## vacuum-separated Hf0.5Zr0.5O2 (100) slab containing 3 cation planes and constructed from the non-centrosymmetric orthorhombic structure (space group Pca2_1), polar axis c, Hf and Zr in alternate planes, bare, faces named by its polarization as cut
r2SCAN+rVV10 results
remark: not checked against measurements; the film left that phase as it relaxed, and what it became depends on the search
⟨M–O⟩ bond length of 2-coordinated O at the negative polar (P⁻) termination: 2.01 Å
mean QTAIM charge of O coordinated by 2 cations at the negative-polarization surface: -1.27 e
⟨M–O⟩ bond length of 3-coordinated O at the negative polar (P⁻) termination: 2.08 Å
mean QTAIM charge of O coordinated by 3 cations at the negative-polarization surface: -1.31 e
⟨M–O⟩ bond length of 4-coordinated O at the negative polar (P⁻) termination: 2.24 Å
mean QTAIM charge of O coordinated by 4 cations at the negative-polarization surface: -1.34 e

## a free-standing (111) film of 5 cation layers cut from monoclinic (P21/c) ZrO2, with 4 × (O replaced by NH) on each face per 49 Å² cell
r2SCAN+rVV10 results
remark: not checked against measurements
average bond length of 2-fold coordinated surface O: 2.03 Å
average Bader charge on surface O atoms bonded to 2 cations: -1.30 e
average bond length of 3-fold coordinated surface O: 2.16 Å
average Bader charge on surface O atoms bonded to 3 cations: -1.34 e
average bond length of 4-fold coordinated surface O: 2.20 Å
average Bader charge on surface O atoms bonded to 4 cations: -1.37 e

## a free-standing (011) film of 7 cation layers cut from monoclinic (P21/c) HfO2, bare
r2SCAN+rVV10 results
remark: not checked against measurements
average M–O_2c bond length at the higher-vacuum-level surface: 2.04 Å
mean net atomic charge from Bader analysis for oxygen bonded to 2 cations at the surface with the higher vacuum energy level: -1.29 e
average M–O_3c bond length at the higher-vacuum-level surface: 2.11 Å
mean net atomic charge from Bader analysis for oxygen bonded to 3 cations at the surface with the higher vacuum energy level: -1.28 e

## free-standing α-PbO2-type (Pbcn) TiO2(110) slab with 5 cation layers, indexed on a 4.5 × 5.5 × 4.9 Å cell, bare
r2SCAN+rVV10 results
remark: not checked against measurements
average bond length of 2-fold coordinated surface O: 1.84 Å
average Bader charge on surface O atoms bonded to 2 cations: -1.03 e
average bond length of 3-fold coordinated surface O: 1.96 Å
average Bader charge on surface O atoms bonded to 3 cations: -1.21 e